Within PBE0, rhombohedral NaSrFeIrO$_6$ [R3, no. 146] is found to have a computed band gap E$_g$ of 2.4 eV.

Within DD-RSH-CAM with spin-orbit coupling, rhombohedral InGaSe$_2$ [R3m, no. 160] is found to have a computed band gap E$_g$ of 1.6 eV.

monoclinic LuCl$_3$ [C2/m, no. 12] was studied in DD-r2SCANH with spin-orbit coupling, where its computed band gap E$_g$ equals 8.4 eV.

Within DFT-PBE, orthorhombic VNiB [Pnma, no. 62] is found to have a computed band gap E$_g$ of 0.0 eV.

Within DFT-HSE06, monoclinic CsLiF$_2$ [C2/c, no. 15] is found to have a computed band gap E$_g$ of 8.4 eV.

Within DFT-r2SCAN, cubic YbNi$_4$In [F$\bar{4}$3m, no. 216] is found to have a computed band gap E$_g$ of 0.0 eV.

rhombohedral CrV$_2$N$_3$ [R$\bar{3}$m, no. 166] was studied in DFT-PBE, where its computed band gap E$_g$ equals 0.0 eV.

Within DFT-r2SCAN, monoclinic Sb$_2$O$_5$ [C2/c, no. 15] is found to have a computed band gap E$_g$ of 1.4 eV. In experiments on Sb2O5 (phase not stated), the band gap is 3.0 eV (anodic passive film on the metal).

tetragonal LuOCl [P4/nmm, no. 129] was studied in r2SCAN+rVV10, where its computed band gap E$_g$ equals 5.5 eV.

Within DFT-HSE06, monoclinic AgBiO$_2$ [C2/c, no. 15] is found to have a computed band gap E$_g$ of 2.4 eV.

orthorhombic LaRhIn$_4$ [Pmma, no. 51] was studied in DFT-r2SCAN, where its computed band gap E$_g$ equals 0.0 eV.

Within DFT-PBE, rhombohedral LiSbO$_3$ [R$\bar{3}$, no. 148] is found to have a computed band gap E$_g$ of 2.9 eV.

Within r2SCANh, trigonal PbGeTeO$_6$ [P312, no. 149] is found to have a computed band gap E$_g$ of 3.6 eV.

Tl4BaSI4 [I4/mmm] was studied in DFT-r2SCAN, where its computed band gap E$_g$ equals 2.3 eV.

Within DFT-HSE06, LiAlC [P4/nmm] is found to have a computed band gap E$_g$ of 2.3 eV.

Within r2SCANh, orthorhombic SrCa$_2$PN [Pnma, no. 62] is found to have a computed band gap E$_g$ of 1.9 eV.

beta-CrPO$_4$ [Cmcm, no. 63] was studied in DFT-r2SCAN, where its computed band gap E$_g$ equals 2.2 eV.

RhNbO4 [Cmm2] was studied in DFT-HSE06, where its computed band gap E$_g$ equals 2.0 eV.

trigonal MnCrNbO$_6$ [P312, no. 149] was studied in r2SCAN+rVV10, where its computed band gap E$_g$ equals 0.9 eV.

Within DFT-HSE06, monoclinic RbAg$_3$Se$_2$ [C2/m, no. 12] is found to have a computed band gap E$_g$ of 0.8 eV.

hexagonal NiRu$_3$Rh$_2$ [P$\bar{6}$2m, no. 189] was studied in DFT-PBEsol, where its computed band gap E$_g$ equals 0.0 eV.

Within an optimally tuned hybrid, orthorhombic KPO$_2$F$_2$ [Pnma, no. 62] is found to have a computed band gap E$_g$ of 10.4 eV.

monoclinic Mn$_2$TiO$_6$ [C2/m, no. 12] was studied in r2SCAN+U, where its computed band gap E$_g$ equals 1.6 eV.

hexagonal TiMn$_6$Ga$_2$Ge$_4$ [P6/mmm, no. 191] was studied in DFT-r2SCAN, where its computed band gap E$_g$ equals 0.0 eV.